Computed values

With HSE06, we obtain for the (110) surface plane of ordered MgS0.5Te0.5 (I-42d, tetragonal) (10.7 Å thin film) a mean distance to the nearest neighbour of 2.497 Å, a distance between the film's outermost nuclei of 9.053 Å and a shortest distance between two atoms of 2.352 Å.
With r²SCAN, we obtain for the (001) surface of HfCoSi (Pnma) (10.5 Å film) a mean distance to the nearest neighbour of 2.412 Å, a distance between the film's outermost nuclei of 9.300 Å and a shortest distance between two atoms of 2.244 Å.
With r²SCAN, we obtain for the (100) surface plane of Zr2RhAu6 (C2/m, monoclinic) (12.0 Å thin film) a mean distance to the nearest neighbour of 2.792 Å, a distance between the film's outermost nuclei of 11.29 Å and a shortest distance between two atoms of 2.693 Å.
With r²SCAN, we obtain for the (001) surface plane of Pd8CuSi2 (Immm, orthorhombic) (5.7 Å thin film) a mean distance to the nearest neighbour of 2.500 Å, a distance between the film's outermost nuclei of 3.810 Å and a shortest distance between two atoms of 2.393 Å.
Calculations on the (100) surface plane of CaMgBi (I4/mmm, tetragonal) (6.8 Å thin film) with r²SCAN yield a mean distance to the nearest neighbour of 3.160 Å, a distance between the film's outermost nuclei of 4.943 Å and a shortest distance between two atoms of 3.065 Å.
With HSE06, we obtain for the (100) surface plane of sodium tetraiodoaluminate (I-4, tetragonal) (17.8 Å thin film) a mean distance to the nearest neighbour of 2.641 Å, a distance between the film's outermost nuclei of 17.34 Å and a shortest distance between two atoms of 2.521 Å.
With r²SCAN, we obtain for the (100) surface plane of FePt3 (I4/mmm, tetragonal) (5.8 Å thin film) a mean distance to the nearest neighbour of 2.677 Å, a distance between the film's outermost nuclei of 3.901 Å and a shortest distance between two atoms of 2.649 Å.
Calculations on the (100) surface plane of cesium lead tribromide (Cmcm, orthorhombic) (4.5 Å thin film) with HSE06 yield a mean distance to the nearest neighbour of 2.985 Å, a distance between the film's outermost nuclei of 2.945 Å and a shortest distance between two atoms of 2.758 Å.
Calculations on a 2D slab of ordered GeS0.5Se0.5 (Pmc2_1, orthorhombic) (2 layers thick) with rev-vdW-DF2 yield a mean distance to the nearest neighbour of 2.480 Å, a height between the outermost atoms of 7.998 Å and a mean spacing of the layers of 5.371 Å.
Calculations on the (001) surface plane of RhPt (P4/nmm, tetragonal) (7.7 Å thin film) with r²SCAN yield a mean distance to the nearest neighbour of 2.675 Å, a distance between the film's outermost nuclei of 5.609 Å and a shortest distance between two atoms of 2.640 Å.
With PBEsol, we obtain for a (010) film of WIrCo2 (about 9 Å thick ({10-10} on the underlying hexagonal axes), with Ni for the outermost Ir) a mean distance to the nearest neighbour of 2.438 Å, a height between the outermost atoms of 7.025 Å and a distance from a replaced site to the nearest atom of the rest of the film of 2.404 Å.
With r²SCAN, we obtain for the (11-20) surface plane of AuCoS2 (P6_3/mmc, hexagonal) (8.3 Å thin film) a mean distance to the nearest neighbour of 2.212 Å, a distance between the film's outermost nuclei of 6.749 Å and a shortest distance between two atoms of 2.126 Å.
Calculations on a sheet of Hf2S3Se (P21/m) (3 layers) with HSE06+D3 yield a mean distance to the nearest neighbour of 2.552 Å, a height between the outermost atoms of 15.38 Å and a mean spacing of the layers of 6.173 Å.
With r²SCAN, we obtain for the (100) surface plane of TiSiNbGe3 (C2, monoclinic) (6.4 Å thin film) a mean distance to the nearest neighbour of 2.597 Å, a distance between the film's outermost nuclei of 4.560 Å and a shortest distance between two atoms of 2.525 Å.
With r²SCAN, we obtain for the (11-20) surface plane of NiAs-type niobium monosulfide (4.9 Å thin film) a mean distance to the nearest neighbour of 2.433 Å, a distance between the film's outermost nuclei of 3.588 Å and a shortest distance between two atoms of 2.378 Å.
With r²SCAN, we obtain for the (10-10) surface of La6RhSn2 (P-62m) (14.7 Å film) a mean distance to the nearest neighbour of 3.125 Å, a distance between the film's outermost nuclei of 13.62 Å and a shortest distance between two atoms of 2.855 Å.
With PBEsol, we obtain for the (110) surface of Rh3Ni (Pmmm) (8.6 Å film) a mean distance to the nearest neighbour of 2.567 Å, a distance between the film's outermost nuclei of 6.380 Å and a shortest distance between two atoms of 2.549 Å.
Calculations on the (100) surface plane of triclinic copper(II) tungstate (4.6 Å thin film) with r²SCAN (remark: not the ground state) yield a mean distance to the nearest neighbour of 1.753 Å, a distance between the film's outermost nuclei of 4.678 Å and a shortest distance between two atoms of 1.718 Å.
With PBEsol, we obtain for a (010) surface slab of Au4CuGa (thickness ≈ 11 Å, indexed as {001} in the underlying tetragonal cell, Pt substituted for the outermost Au) a mean distance to the nearest neighbour of 2.567 Å, a height between the outermost atoms of 8.451 Å and a distance from a replaced site to the nearest atom of the rest of the film of 2.490 Å.
Calculations on the (11-20) surface of Sc3HfC2S2 (P3m1) (6.8 Å film) with r²SCAN yield a mean distance to the nearest neighbour of 2.253 Å, a distance between the film's outermost nuclei of 5.698 Å and a shortest distance between two atoms of 2.111 Å.
With PBEsol, we obtain for the (10-10) surface plane of NbWMn4 (P-3m1, trigonal) (4.1 Å thin film) (remark: doubtful) a mean distance to the nearest neighbour of 2.389 Å, a distance between the film's outermost nuclei of 2.981 Å and a shortest distance between two atoms of 2.308 Å.
With r²SCAN, we obtain for the (110) surface of Ag2Cr2SnS6 (C2/m) (10.3 Å film) a mean distance to the nearest neighbour of 2.339 Å, a distance between the film's outermost nuclei of 9.498 Å and a shortest distance between two atoms of 2.242 Å.
Calculations on the (110) surface of Ti2Ag5 (I4/mmm) (8.2 Å film) with r²SCAN yield a mean distance to the nearest neighbour of 2.815 Å, a distance between the film's outermost nuclei of 6.269 Å and a shortest distance between two atoms of 2.723 Å.
With r²SCAN, we obtain for the (100) surface plane of V8Ir (I4/mmm, tetragonal) (8.9 Å thin film) a mean distance to the nearest neighbour of 2.490 Å, a distance between the film's outermost nuclei of 7.461 Å and a shortest distance between two atoms of 2.372 Å.